Calculated properties

Formula	Symmetry	Theory	Result
cubic Cs2KCmI6	#225	r²SCAN+rVV10	energy above hull 54 meV/atom; cohesive energy 3.19 eV/atom; density 4.34 g/cm³; net moment 7 μB per formula unit; formation energy with spin-orbit coupling -1.632 eV/atom
Bi2CuSnSe5	Cmc21	r²SCAN+rVV10	states at the Fermi level 0.28 per eV per atom
C16H6O10Ti2	I4122	r²SCAN+rVV10	shear modulus 13.1 GPa; Young's modulus 35.5 GPa; Poisson ratio 0.35; density 1.11 g/cm³; hydrostatic bulk modulus 38.4 GPa; universal anisotropy index 27
cubic PdAuZn2	#225	r²SCAN	mean Bader basin volume (Pd) 16.9 Å³; mean Bader basin volume (Au) 19.6 Å³; mean Bader basin volume (Zn) 11.2 Å³